DFT results

PBEsol gives FeNi$_{2}$Zn [Pmmm, no. 47] a total magnetic moment per atom of 0.9 μB/atom.
r²SCAN gives an isolated sheet of WMoTe$_{2}$S$_{2}$ an ionization potential (IP) of 5.1 eV.
HSE06@PBE predicts that SnGeSi$_{4}$ [C222$_{1}$, no. 20] has a computed energy gap of 0.9 eV.
PET-OMat-S (machine-learned potential) gives the (110) face of Na$_{3}$Cl$_{2}$Br [I4/mmm, no. 139] (8.6 Å thick layer) a surface energy σ of 0.1 J m⁻².
PBE predicts that the (11-20) face of In$_{2}$BAs$_{3}$ [P3m1, no. 156] (8.1 Å thick layer) has an ionization potential (IP) of 4.7 eV.
PBE+rVV10L gives an isolated sheet of In$_{5}$GaTeSe$_{5}$ (remark: doubtful: it includes the strain energy of another functional's geometry) a ΔH$_{f}$ of -0.4 eV per atom.
PBEsol gives InGaSb2 [P3m1] (remark: doubtful) a shear modulus (VRH average) of 22.01 GPa, a Hill Young's modulus E$_{H}$ of 57.14 GPa, a single-crystal elastic constant C11 of 75.69 GPa, a single-crystal elastic constant C12 of 36.69 GPa, a single-crystal elastic constant C13 of 25.68 GPa and a single-crystal elastic constant C33 of 97.68 GPa.
r²SCAN predicts that an isolated sheet of rhombohedral CrBr$_{3}$ (2-layer-thick film) has an electron affinity of 4.9 eV.